DFT results

* Ag3HfF7 in Cm: DFT (PBEsol) (remark: doubtful) orientationally averaged effective hole mass (harmonic average) 5.741 m₀
* Sb2SSe2 in C2/m, under 0.5 GPa pressure: r2SCAN+D3(BJ) (remark: doubtful) orientationally averaged effective hole mass (harmonic average) 0.418 m₀
* Tl3MnCl5 in I4/mcm: DFT (PBEsol) (remark: doubtful) orientationally averaged effective hole mass (harmonic average) 1.329 m₀
* H4Hg2N2BrCl in Pmm2: LAK orientationally averaged effective hole mass (harmonic average) 0.878 m₀
* thiourea (CH4N2S) in Pnma: DFT (r2SCAN) orientationally averaged effective hole mass (harmonic average) 1.399 m₀
* AgGa2PSe2 in I-4m2: TASK orientationally averaged effective hole mass (harmonic average) 0.365 m₀
* Be2STe in I-42d: DFT (r2SCAN) orientationally averaged effective hole mass (harmonic average) 0.552 m₀, shear modulus (VRH average) 54.36 GPa, E_Hill 131.3 GPa, elastic tensor component C11 127.5 GPa, elastic tensor component C12 47.61 GPa
* CaB2S4 in Cccm: MS-PBEl (remark: doubtful) orientationally averaged effective hole mass (harmonic average) 0.692 m₀
* SiGe in I-4, lattice fixed to that of SiSn: MS2 (remark: doubtful: the gap is so narrow that the bands may be inverted) orientationally averaged effective hole mass (harmonic average) 0.050 m₀
* Mg2CuInSe4 in I-4, under 6 GPa pressure: DFT (r2SCAN) orientationally averaged effective hole mass (harmonic average) 0.663 m₀
* C12H16NiO2S8 in P-1: TM (remark: doubtful) orientationally averaged effective hole mass (harmonic average) 1.712 m₀
* As2SO2 in C2, +3% (001) biaxial strain: LMBJ orientationally averaged effective hole mass (harmonic average) 1.481 m₀